AlCoZr4 (space group P4/mcc) was studied in r²SCAN, where its unsigned quadrupole coupling constant (QCC) of Co equals 30.3 MHz, its frequency of the uppermost Co NQR line equals 6.50 MHz, its zz component of the Al electric-field-gradient tensor in its principal axis system equals 1.04 ×10²¹ V/m², its EFG asymmetry (Al) equals 0.00, its unsigned quadrupole coupling constant (QCC) of Al equals 3.69 MHz and its frequency of the uppermost Al NQR line equals 1.11 MHz.
Within r²SCAN, Ca2LaCu4Si4 (space group Immm) (remark: metallic, and in good metals electrons carry most of the heat) is found to have a Pugh ratio (K/G) of 1.89, a compressional wave velocity of 5.61 km/s, a v_t of 3.12 km/s, a v_m of 3.48 km/s, a Debye temperature of 391 K and a theoretical minimum κ_L of 0.94 W/(m K).